| compound | symmetry | system | functional | result | experiment |
|---|---|---|---|---|---|
| scheelite ZrGeO4 | - | (100) in-plane biaxial strain of -1.6% | DFT-HSE06 | calculated smallest direct gap 5.989 eV; strain energy 6.774 meV per atom; mean in-plane stress (negative in compression) -6.681 GPa | - |
| CuScGeS4 | I-4 | - | DD-RSH-CAM | calculated smallest direct gap 3.563 eV | - |
| SnPtS2Te2 | P2/m | -3.6% [100] uniaxial strain | HSE12s | calculated smallest direct gap 0.409 eV | - |
| wurtzite BeO | P6_3mc | - | TASK | calculated smallest direct gap 9.914 eV | band gap = 10.6 eV |